Computed values

* LiYS2 in I41/amd, tetragonal, +0.8% biaxial strain parallel to (001): r2SCAN lowest optical-branch frequency at the BZ center (negative for an imaginary mode) 107.5 1/cm, mean high-frequency relative permittivity 5.424, direction-averaged n(0) 2.329, birefringence Δn (n_e − n_o) -0.037
* ZrNbSiC in P-6m2, hexagonal: HSE06 lowest optical-branch frequency at the BZ center (negative for an imaginary mode) 103.4 1/cm
* Sr2CAs2ClBr in Cm, monoclinic: optB88-vdW lowest optical-branch frequency at the BZ center (negative for an imaginary mode) 34.22 1/cm
* SrCaY2Au4Zn4 in C2/m, monoclinic, -1.2% biaxial strain parallel to (001): PBEsol lowest optical-branch frequency at the BZ center (negative for an imaginary mode) 41.81 1/cm
* Ag3TeF in R3: PBEsol lowest optical-branch frequency at the BZ center (negative for an imaginary mode) 60.95 1/cm
* ZrWCoSi2 in I-4m2, tetragonal, +3% biaxial (110) strain at constant perpendicular cell length: r2SCAN lowest optical-branch frequency at the BZ center (negative for an imaginary mode) 107.6 1/cm
* CsPbInCl6 in P312, trigonal: AM05 lowest optical-branch frequency at the BZ center (negative for an imaginary mode) 13.37 1/cm
* B33 NiTi in Cmcm, orthorhombic, -1.5% biaxial (001) strain at constant perpendicular cell length: r2SCAN lowest optical-branch frequency at the BZ center (negative for an imaginary mode) 159.5 1/cm
* SnVS4 in P2/m: r2SCAN+D3(BJ) lowest optical-branch frequency at the BZ center (negative for an imaginary mode) -216.2 1/cm
* VHf2S3Se3 in P3m1: rVV10 lowest optical-branch frequency at the BZ center (negative for an imaginary mode) 20.13 1/cm
* TaGeSb in P4/nmm, tetragonal: PET-OMat-S (machine-learned potential) lowest optical-branch frequency at the BZ center (negative for an imaginary mode) 92.69 1/cm
* TaMoS3Te in P3m1, +1% biaxial strain in the (0001) plane: rVV10 lowest optical-branch frequency at the BZ center (negative for an imaginary mode) 22.39 1/cm
* Hf2Co in P-3m1, trigonal: HSE06 (remark: doubtful) lowest optical-branch frequency at the BZ center (negative for an imaginary mode) -186.3 1/cm
* SrAu2Cd in R-3m, rhombohedral: SevenNet-0 (machine-learned potential) lowest optical-branch frequency at the BZ center (negative for an imaginary mode) 44.63 1/cm
* WO3 in P-421m, -0.75% biaxial strain in the (001) plane: r2SCAN lowest optical-branch frequency at the BZ center (negative for an imaginary mode) -79.36 1/cm
* B2NP in Pmn21, orthorhombic: PET-OMat-S (machine-learned potential) lowest optical-branch frequency at the BZ center (negative for an imaginary mode) 236.0 1/cm, Tr(κ_L)/3 at 300 K 66.14 W/mK, Tr(κ_L)/3 at 300 K with zero isotopic mass variance 70.00 W/mK
* BaCuAs in P-6m2, hexagonal: r2SCAN lowest optical-branch frequency at the BZ center (negative for an imaginary mode) 97.14 1/cm
* Ba2Zn2AsSbF2 in P4mm, tetragonal: r2SCAN (remark: doubtful: the k-mesh, or the interpolation on it, may be too coarse) lowest optical-branch frequency at the BZ center (negative for an imaginary mode) -52.42 1/cm
* Ba2Ca2As2O in I4/mmm: r2SCAN lowest optical-branch frequency at the BZ center (negative for an imaginary mode) 68.78 1/cm
* Ge2N2S in I4/mmm, tetragonal: PET-OMAD-S (machine-learned potential) lowest optical-branch frequency at the BZ center (negative for an imaginary mode) -195.7 1/cm
* TiPtCu2 in P4/mmm: r2SCAN lowest optical-branch frequency at the BZ center (negative for an imaginary mode) 108.3 1/cm
* Pb3GeSn2 in P3m1: PBEsol lowest optical-branch frequency at the BZ center (negative for an imaginary mode) 20.74 1/cm
* AgGeBi in P3m1, trigonal, using the AuGeBi cell parameters: PBEsol lowest optical-branch frequency at the BZ center (negative for an imaginary mode) 81.12 1/cm
* CaSnSSe in Pmm2: PET-OMAD-S (machine-learned potential) lowest optical-branch frequency at the BZ center (negative for an imaginary mode) 32.95 1/cm